HSEsol gives SrCaZnGa (F-43m) (remark: doubtful) a mean Fermi velocity of 7.425 10⁵ m/s.